Mn3SO6 (R-3); CHGNet 0.3.0 (machine-learned potential) (remark: not the ground state); arithmetic mean of the Voigt and Reuss shear moduli: 43.40 GPa; modulus of elasticity (Hill average): 121.7 GPa; c11: 279.5 GPa; c12: 189.5 GPa; c13: 173.1 GPa; c33: 247.9 GPa
Bi2Sb4Se6Te3, atomically thin sheet; PBE; a-axis lattice constant: 4.191 Å; lattice constant b: 21.78 Å; average nearest-neighbor distance ⟨d_NN⟩: 2.892 Å; thickness excluding van der Waals radii: 7.279 Å; shortest Te–X distance (X in the first shell): 3.184 Å; distance from tellurium to the furthest atom in its first coordination sphere: 3.245 Å
RbAlPBr (Cc), +1.5% biaxial strain in the (100) plane; HSE06; calculated minimum direct band gap: 2.850 eV
NbMo3S8 (P-6m2), +1.5% [0001] uniaxial strain; PBE+D3(BJ); mean density of states in a window of roughly ±0.4 eV centred on E_F: 0.189 states/eV per atom
Pb2AlTaO6 (P4/mmm), +1% equibiaxial strain in (001), other strain components zero; PBE (remark: without LO-TO splitting); highest phonon wavenumber at q = 0 (without LO–TO splitting): 698 cm-1
VSn2 (P6422), +2.4% uniaxial strain along [0001]; PBEsol; a-axis lattice constant: 5.185 Å; unit cell dimension c: 7.459 Å; mass density: 8.271 g/cm^3; average nearest-neighbor distance ⟨d_NN⟩: 2.896 Å; shortest Sn–X distance (X in the first shell): 2.896 Å; distance from tin to the furthest atom in its first coordination sphere: 3.040 Å
ScB7N8 (Imm2); MACE-MPA-0 (machine-learned potential) (remark: doubtful: it includes the strain energy of another functional's geometry); formation energy from the elements: -0.8 eV per atom
rock-salt HfC (Fm-3m), (110) biaxial strain, ε = +0.5%; WC; mean density of states in a window of roughly ±0.2 eV centred on E_F: 0.145 states/eV per atom
wurtzite BN, +3.38% shear deformation between [1-100] and [11-20]; PBEsol; average nearest-neighbor distance ⟨d_NN⟩: 1.546 Å; shortest N–X distance (X in the first shell): 1.546 Å; distance from nitrogen to the furthest atom in its first coordination sphere: 1.575 Å
SnPtS4, sheet; BLYP; electron affinity (EA): 4.8 eV
CdSnO2 (P4/nmm), at 1 GPa; rev-vdW-DF2; a-axis lattice constant: 4.038 Å; unit cell dimension c: 7.845 Å; mass density: 6.831 g/cm^3; average nearest-neighbor distance ⟨d_NN⟩: 2.238 Å; shortest Sn–X distance (X in the first shell): 2.289 Å; distance from tin to the furthest atom in its first coordination sphere: 2.289 Å
Ag3MnF6 (R-3); PBE+U; largest local magnetic moment (spin contribution): 4.280 μB